formula, symmetry, case, functional, remark, result
reaction Ru(C6H6)(chd)* → Ru(cyclo[CCHCHCHCHCH])(chd)* + H* on Ru(0001) precovered with 2.5 CN per nm², -, "1.59 nm² cell, chd: 1,3-cyclohexadiene", RPBE//rev-vdW-DF2, -, barrier height from the adsorbed reactant to the transition state 0.68 eV; E_TS − E(separately adsorbed products) 2.55 eV
antiparallel MoSe2-on-WSe2 heterobilayer with AbA CbC stacking, -, "sites lettered from the bottom, anions in capitals, strained to a common lattice, doped by two symmetric gates, carriers at 300 K, atoms held fixed, steps are vacuum above minus below, each extrapolated to the plane midway between the outermost atoms", r2SCAN+rVV10, this method missed its lab check, potential step at an n-type carrier density of 3×10¹³ cm⁻² -233.1 mV
"a-Si3N4 (4.3 F nm⁻², 4.3 NH nm⁻²)", -, "etch step (*N)2SiF2 + HCl(g) → (*N)SiClF2 + *NH (HCl breaking the Si-N back bond; once the site has reacted with 1 HF), reacting Si: initial d(Si-F) = 1.58, 1.58 Å, d(Si-N) = 1.72, 1.74 Å, 1.72 Å bond broken, 1.16 nm² supercell", HSE06-D3(BJ)//r2SCAN+rVV10, "not checked against measurements; its edge-sharing tetrahedra may be unusually reactive; one patch of a glass that a learned potential made; one site of one small amorphous model; the surface is metastable, as it has a lower form", energy of reaction (infinitely separated reactants to product) -0.27 eV
clean Mo(110), -, "reaction MoOCl4 → MoOCl3* + Cl* at a full inhibitor layer of acetylacetone (enol) (bound by Hacac → C5H7O2* + ½ H2; 3.3 per nm²), at a gas pressure of 10 Pa, in a 1.54 nm² simulation cell", transition-state theory on optB88-vdW//r2SCAN+rVV10, "not checked against measurements; a product has no bond to the surface, and might desorb; an unconfirmed saddle; each molecule is taken to wait as the bound ion; with estimated vibrations", "log k_b (base 10, backward reaction, s⁻¹) at 400 °C 8.2"
gaseous c-C4HF7⁺, -, "doublet, rearranged, cation of: heptafluorocyclobutane", ωB97X-D3(BJ), -, algebraically smallest Hirshfeld charge of an individual fluorine atom -0.02 e; most positive F net atomic charge by Hirshfeld partitioning 0.06 e; lowest Hirshfeld spin population (N_α − N_β) on one F atom 0.00; highest Hirshfeld spin population among the fluorine atoms 0.09
InGaZnO4, P2/m, "N on O's site next to Zn on Ga's site, Ga and Zn ordered in rows, charge +3, spin 1/2, on the O site with 1 Ga and 3 In at a mean 2.15 Å, about C1 symmetry, nucleus: Zn with 4 O at 1.88 to 2.07 Å, part of the defect, 2.74 Å from the atom with the most spin", DD-PBE0 on HSE06 geometries, the isotropic part lacks core polarization, isotropic part of the zinc-67 hyperfine coupling 2.84 MHz; ⁶⁷Zn anisotropic hyperfine constant b (A∥ = a + 2b) 0.54 MHz
w-AlN:B with B at 25% of cation sites, -, "cell and ions relaxed to zero stress, one Al36B12N48 SQS cell, single ferroelectric domain", r2SCAN, not checked against measurements, stiffness coefficient C11 452 GPa; stiffness coefficient C12 149 GPa; stiffness coefficient C13 119 GPa; stiffness coefficient C33 404 GPa; stiffness coefficient C44 136 GPa
GaSb, F-43m, "twin lamella three spacings thick on (111), both interfaces combined", PBEsol on r2SCAN geometries, -, "electron potential energy discontinuity at the fault, positive if higher on the cation-face side -0.017 eV"